Calculations on atomic Cl adsorbate on Si-terminated tetragonal WSi2(112) with a preadsorbed N(CH3)2 density of 4.0 per nm² (slab area 1.24 × 10⁻¹⁴ cm² per cell) with RPBE//rev-vdW-DF2 (remark: the same calculation in rev-vdW-DF2 missed its lab check on clean surfaces) yield an adsorption energy (negative if bound) of -3.11 eV and a change in adsorption energy from the clean surface (positive if weaker) of 0.38 eV.